Simulation summary

otherwise H-covered Si(110), reaction SiH2Cl* + H* → SiH2* + HCl(g) (elimination from an adsorbed fragment; the group's Cl leaves with the other site's H) at two bonded surface atoms (Ge-SiH2Cl and Ge-H), 1.25 nm² cell by HSE06-D3(BJ)//r²SCAN+rVV10 (remark: not checked against measurements; no saddle was found; the path's product lies well above the lowest) => barrier height 2.88 eV
HfO2/SiO2 on Si(001) (model 2), O atom (bonded to 2 Si at 1.60 to 1.67 Å with an angle of 139°; 1.6 Å from the defect's centre; 0.1 Å into the Si from the Si/SiO2 interface at the channel's upper face) at a Si dangling bond (backed by two Si and one O) (charge +1; 1.0 Å into the Si from the Si/SiO2 interface at the channel's upper face) in a stack by DFT-HSE06 (remark: one small model of the interface) => ground-state IAO charge of O -0.86 e